Compound, Space group, Case, Theory, Remark, Result, lab value
Ag2GeTe3, Cc, "(010) surface, 6.7 Å film", hybrid DFT (HSE06), -, calculated VBM–CBM gap 0.91 eV, "bulk Ag2GeTe3 (phase not stated): band gap 0.25 eV (thermal gap, transport)"
CaZnAsCl, -, "S substituting for Cl in a sheet, 1 in 8", DFT (PBEsol), doubtful, workfunction 5.02 eV, -
K2PbZrSe4, P2/m, "Rb substituting for K (site 1 of 2), 1 in 8", PET-MAD-S 1.6+D3(BJ) (machine-learned potential), -, substitution energy -0.02 eV, -
In7Te10, R32, "Fe-for-Te substitution (site 5 of 5), site fraction 1/20", DFT (PBEsol), -, total spin moment ms of the cell 2 μB; largest on-site spin moment 2.477 μB, -
NbMo3Se6Te2, P3m1, "neutral Mo-site vacancy (site 2 of 3), 36-atom cell, chemical potentials of the pure elements", hybrid DFT (HSE06), doubtful: it includes the strain energy of another functional's geometry, E_f 4.67 eV, -
Sc3In2AlN6, Amm2, "Pb-for-In substitution (site 2 of 2), 12.5% Pb doping", rev-vdW-DF2, -, calculated maximum bandgap in the neighbourhood of the Fermi energy 0.934 eV; calculated E_LUMO − E_HOMO 0.000 eV, -
NbW3S8, Pm, -, r2SCAN+D3(BJ), -, cell parameter a 6.347 angstrom; unit-cell parameter b 3.217 angstrom; lattice parameter c 11.09 angstrom; mass per unit volume 6.871 g/cm³; avg. NN distance rNN 2.406 angstrom; β angle of the conventional unit cell 106.0 deg, -
CoPdSi4, R-3m, "neutral Co-site vacancy, 24-atom cell, chemical potentials of the pure elements", AM05, doubtful: it includes the strain energy of another functional's geometry, E_f 3.09 eV, -
RbIn5S8, C2/m, "As substituting for S (site 2 of 4), 12.5% As", DFT (r2SCAN), "doubtful: the moment doesn't fit the electron count, so bands are partly filled on this k-mesh", total spin moment ms of the cell 0.714 μB; largest on-site spin moment 0.303 μB, -
Cs3Rb2AuBi2, R-3m, "(10-10) surface plane, 9.1 Å thin film", DFT (PBEsol), -, workfunction 2.05 eV, -
Ag2CdSiTe4, I-42m, "(100) surface, 12.5 Å film", hybrid DFT (HSE06), -, E_vac − E_VBM 5.95 eV, -
Ir12Cu12Al23Ga, Cmm2, -, DFT (LDA), -, electronic DOS in a window of about ±0.4 eV centered on the Fermi energy 0.099 states/eV per atom, -
Co3NiPt4Se16, P1, -, DFT (PBEsol), doubtful: it includes the strain energy of another functional's geometry, enthalpy of formation -0.33 eV/atom, -
Ga2SeS, P-3m1, "sheet, 3 layers", rVV10, -, calculated minimum direct band gap 1.597 eV, -
ordered CdS0.25Se0.25Te0.5, I-42m, -, B1WC, -, calculated maximum bandgap in the neighbourhood of the Fermi energy 1.280 eV; calculated E_LUMO − E_HOMO 1.280 eV, -
Zr2TiNb3N6, P3m1, "B-for-N substitution (site 3 of 6), site fraction 1/24", DFT (r2SCAN), -, electronic DOS in a window of about ±0.4 eV centered on the Fermi energy 0.367 states/eV per atom, -